Computed values

Ti3RhZn2 in P4mm, (110) surface, 8.8 Å film
functional: HSE06 hybrid DFT
mean density of states in a window of roughly ±0.2 eV centred on EF: 0.542 states/eV per atom

Cu1 Mo1 Ti2 in #225, (110) facet, film 6.5 angstroms in thickness
functional: HSEsol
mean density of states in a window of roughly ±0.2 eV centred on EF: 0.734 states/eV per atom

Ag1 Al1 in #123, (100) facet, film 7.1 angstroms in thickness
functional: vdW-DF
remark: doubtful
mean density of states in a window of roughly ±0.2 eV centred on EF: 0.387 states/eV per atom

N5 Nb2 Ti1 Zr2 in #107, (110) facet, film 6.6 angstroms in thickness
functional: HSE06 hybrid DFT
remark: doubtful: the cell's symmetry or starting geometry may have kept it from a lower structure
mean density of states in a window of roughly ±0.2 eV centred on EF: 0.235 states/eV per atom